r²SCAN gives Sc5GeTe4 (I4/m) (+1.5% shear strain between [100] and [001]) a mean distance to the nearest neighbour of 2.779 Å, a shortest distance from Sc to its first shell of neighbours of 2.644 Å and a longest distance from Sc to its first shell of neighbours of 3.130 Å.

r²SCAN gives Mg2Nb2Sc (I4/mmm) (lattice fixed to that of Mg2Hf2Sc) a mean distance to the nearest neighbour of 3.109 Å and a mean distance from the Nb site to its 12 nearest neighbours of 3.130 Å.

HSE06 gives ordered Cd0.75Hg0.25Se (R3m) (lattice fixed to that of Cd3HgS4) a mean distance to the nearest neighbour of 2.553 Å and a mean distance from the Se site to its 4 nearest neighbours of 2.555 Å.

r²SCAN gives Pb2Ge3 (R3m) (on the lattice of Sn2Ge3) a mean distance to the nearest neighbour of 2.548 Å and a mean distance from the Pb site to its 4 nearest neighbours of 2.674 Å.

r²SCAN gives HfZr3SiO10 (R3m) (lattice fixed to that of HfZr3TiO10) a mean distance to the nearest neighbour of 2.083 Å and a mean distance from the Si site to its 8 nearest neighbours of 2.032 Å.

r²SCAN predicts that W2Ru (P-3m1) (lattice fixed to that of V2Ru) has a mean distance to the nearest neighbour of 2.541 Å and a mean distance from the W site to its first shell of neighbours of 2.679 Å.

r²SCAN gives TaPt2Al3 (P4/mmm) (lattice fixed to that of TaCo2Al3) a mean distance to the nearest neighbour of 2.540 Å and a mean distance from the Pt site to its 8 nearest neighbours of 2.521 Å.

r²SCAN gives CuCr5Se8 (F-43m) ((001)-plane biaxial strain: +2.4%, cell clamped out of plane) a mean distance to the nearest neighbour of 2.492 Å, a shortest distance from Cr to its first shell of neighbours of 2.485 Å and a longest distance from Cr to its first shell of neighbours of 2.595 Å.

r²SCAN predicts that TaCoPtAl5 (Pmm2) (on the lattice of TaCoNiAl5) has a mean distance to the nearest neighbour of 2.565 Å and a mean distance from the Pt site to its 12 nearest neighbours of 2.703 Å.

r²SCAN gives Hf6NO (P-3) ((0001)-plane biaxial strain: +2%, cell clamped out of plane) a mean distance to the nearest neighbour of 2.254 Å, a shortest distance from N to its first shell of neighbours of 2.239 Å and a longest distance from N to its first shell of neighbours of 2.261 Å.

HSE06 predicts that ordered BaHf0.5Zr0.5F6 (C222) ((100)-plane biaxial strain: +1.5%, cell clamped out of plane) has a mean distance to the nearest neighbour of 2.159 Å, a shortest distance from Zr to its first shell of neighbours of 2.042 Å and a longest distance from Zr to its first shell of neighbours of 2.239 Å.

r²SCAN gives ordered InP0.4Sb0.6 (Imm2) (lattice fixed to that of In5As2Sb3) a mean distance to the nearest neighbour of 2.685 Å and a mean distance from the P site to its 4 nearest neighbours of 2.636 Å.